Computed values

According to LAK on r²SCAN geometries, Se-substituted 3C-SiC (F-43m) at a doping level of 1.5×10²¹ atoms/cm³ (3.12% of C lattice positions) (neutral dopants in a periodic supercell, undoped r2SCAN lattice parameters, without SOC) (remark: not checked against measurements) has a cell volume times rms matrix element of the dopant potential between conduction states separated by 1.44 Å⁻¹ and lying 0.00 eV from the band edge of 180 eV Å³.
At the rev-vdW-DF2 level, the band of the umbrella of CH3 bonded to N (one mode per cell) at the reacting site after the step NMe2* → NMe* + CH3* (earlier: NMe2 is adsorbed alone) on bare Mo(110) (1.1 nm² cell) (remark: not checked against measurements; the product may have lower forms) shows a per-cell infrared absorption intensity for light polarized normal to the surface of 2.3 km/mol.
According to LDA, zb-GaN:Dy with Dy on 4.17% of cation sites (stress-free, Ga<sub>46</sub>Dy<sub>2</sub>N<sub>48</sub> SQS supercell, one configuration) (remark: the same calculation in HSE06 missed its lab check; 4f levels left out) has a computed band gap E<sub>g</sub> (counting any defect levels) of 2.0 eV.
At the r²SCAN-D4//ωB97X-D3(BJ) level, the gas-phase dissociative electron attachment e⁻ + Ge(NH2)(dmamp) → Ge(dmamp)⁻ (rearranged) + NH2 (dmamp: 1-dimethylamino-2-methyl-2-propoxo) (remark: not checked against measurements) shows a thermodynamic threshold (T = 0 K) of 3.06 eV.
According to TASK, titanium on the silicon site near the SiO<sub>2</sub>/Si<sub>3</sub>N<sub>4</sub> interface (at a depth of 1.1 Å in amorphous SiO<sub>2</sub> from interface 2, with 1 N and 3 O nearest neighbors) (remark: one site in one model; shallow levels aren't counted) has a thermodynamically stable charge state with E<sub>F</sub> at the valence band maximum of amorphous Si<sub>3</sub>N<sub>4</sub> of 0.00 e and a charge state of lowest formation energy at the conduction band minimum of amorphous Si<sub>3</sub>N<sub>4</sub> of -1 e.
According to r²SCAN, an O atom (bonded to 3 In and 1 Ga; 2.69 Å from the defect) at an O vacancy with one H 2.2 Å away (charge -1; as H on metal; the missing O was bonded to 4 In; the metals nearest to the vacant site are In at 1.8 Å, In at 2.0 Å, In at 2.4 Å, In at 2.6 Å and In at 3.7 Å) in a-In–Ga–Zn–O with cation ratio In:Ga:Zn = 3:1:1 (remark: such values missed their lab check; a learned potential made the glass; it may ionize in a larger cell; metals trap two of the electrons, and in HSE06 such forms are almost never as stable as charge +1) has a C_Q(¹⁷O) of -3.33 MHz and a η<sub>Q</sub> of 0.64.
According to r²SCAN+rVV10, the band of the twist of NH2 bonded to Hf and Si (mixed with the wag of NH2 bonded to Hf and Si; the higher in wavenumber of 2 such; one mode per cell) at the reacting site after the step N-HfCl(NH2)2* + NH3 → N-Hf(NH2)3* + HCl (earlier: HfCl4 binds at N-H and loses Cl as HCl, then NH3 replaces the grafted group's Cl with NH2, releasing HCl (twice)) on β-Si<sub>3</sub>N<sub>4</sub>(0001) functionalized with NH<sub>2</sub> at 6.0/nm² and NH at 6.0/nm² (1.5 nm² supercell) (remark: such values missed their lab check in r2SCAN+rVV10; the product may have lower forms) has a ν̃_harm of 1033 cm-1.
At the r²SCAN+rVV10 level, one Cd atom on free-standing monolayer 1H-WSe2 with a vacancy of one W and all its six Se neighbours (remark: not checked against measurements; the empty opening is metastable; the atom falls into the opening, which then holds it; leaving the opening costs more) shows an E<sub>b</sub> for penetration through the sheet, from the landing site of 0.00 eV.
At the harmonic transition-state theory on optB88-vdW//rev-vdW-DF2 level, the reaction Rh(C2H4)2(acac)* → Rh(CH3C(O)CHC(CH2)O)(C2H4)2* + H* on Rh(111) precovered with 6.4 CH3 per nm² (1.57 nm² cell, acac: acetylacetonate) (remark: the same calculation in rev-vdW-DF2 missed its lab check on clean surfaces' barriers; the barrier may be too high, as the path starts above the reactants' lowest state; may be too fast, as any rise to the separated fragments isn't counted) shows a log10 of the forward rate constant in s⁻¹ at 200 °C of 0.1, a log10 of the forward rate constant in s⁻¹ at 300 °C of 1.9 and a log10 of the forward rate constant in s⁻¹ at 400 °C of 3.2.
According to r²SCAN+rVV10, Y- and Nb-codoped o-HfO<sub>2</sub> (Pca2₁), Y at 6.25% and Nb at 6.25% of the cation sublattice ((001) epitaxial film, biaxial strain of +2%, alloy modelled by one Hf<sub>28</sub>Y<sub>2</sub>Nb<sub>2</sub>O<sub>64</sub> SQS, spatially uniform switching via a tetragonal structure) (remark: not checked against measurements; the tetragonal structure is no minimum here, so the path may pass by others) has an energy offset of the reversed-polarization state from the starting state, without dopant migration of -2.9 meV per formula unit and a switched charge density along c divided by two (P<sub>s</sub>) of 45.6 μC cm⁻².
At the PBEsol ΔSCF on HSE06 geometries level, a Si atom (bonded to 4 Si at 2.45 to 2.50 Å; 1.7 Å from the defect's centre; 3.4 Å into the Si from the interface) at a Si vacancy with added H (charge -1; 3.0 Å into the Si from the interface) in a stack of SiO2 on Si(001) (model 3) (remark: atoms' shifts narrowly missed their lab check; one small model of the interface; atoms move off their sites; the frozen core made Si's shifts 12% too large in test molecules) shows a Si 2p XPS chemical shift from the mean binding energy inside the defect-free silicon of -0.28 eV, an initial-state term of the Si 2p XPS chemical shift, measured from the mean peak position within the Si layer of the defect-free model of -0.06 eV and a contribution of final-state effects to ΔE<sub>B</sub>(Si 2p), measured from the mean E<sub>B</sub> inside the Si without the defect of -0.22 eV.
According to optB88-vdW//rev-vdW-DF2, RuCl2(CO)3* on Al-terminated RuAl(100) precovered with 14.9 Al*/nm² (lateral cell area: 1.07 nm²) (remark: the same calculation in rev-vdW-DF2 missed its lab check on clean surfaces; it may split as it lands; the layer is metastable) has an E<sub>ad</sub> (negative = bound) of -4.62 eV.
According to LAK on r²SCAN geometries, an In atom (bonded to 5 O; 2.65 Å from the defect) at interstitial H (charge -1; as a hydroxyl; nearest metals Zn at 2.6 Å, In at 2.6 Å, In at 2.7 Å, In at 2.8 Å and In at 2.8 Å) in amorphous indium-zinc oxide (5:1 In:Zn) (remark: such values missed their lab check, which had only other elements; a learned potential made the glass; it may ionize in a larger cell; metals trap two of the electrons, and in HSE06 such forms are almost never as stable as charge +1; includes a lasting rearrangement of the glass) has a nuclear quadrupole interaction constant C_Q(¹¹⁵In) of 315 MHz.
At the r²SCAN-D4/SMD//B3LYP-D4 level, the aqueous cleavage of the Y-O bond of Y(OH)2(H2O)-OSi(OH)3 (a cluster model of a silicate of Y) by HF2⁻ (3 further explicit waters, etchant at 1 mol/L, a path on which the metal first binds the new group) (remark: this method missed its lab check; includes the metal's uptake of water; the metal may hold too few waters; forms with a further bridge, which can be much lower, were left out) shows a ΔG<sub>PC</sub> relative to isolated reactants (T = 25 °C) of -98.4 kJ/mol.
According to HSE06, Sc on Si's site next to interstitial F in 4H-SiC (P63mc) (4H polytype, charge -1, spin 1/2, on the quasi-cubic site of Si, about C1 symmetry, nucleus: Si with 4 C at 1.87 to 1.91 Å, 1.89 Å from the atom with the most spin) (remark: this charge is never the stable one) has a Voronoi spin population of the atom of 0.000 electrons, a local s-channel spin population (PAW-sphere projection) of -0.003 electrons, a site-projected net spin of p character (PAW sphere) of -0.009 electrons and a N<sub>d</sub>↑ − N<sub>d</sub>↓ in the atom's PAW sphere of 0.008 electrons.
At the r²SCAN+rVV10 level, B1-phase AlN with B occupying 4.17% and Y occupying 4.17% of cation sites (stress-free, Al<sub>44</sub>B<sub>2</sub>Y<sub>2</sub>N<sub>48</sub> SQS supercell, one configuration) shows a crystal volume per cation-sublattice site of 17.13 Å3.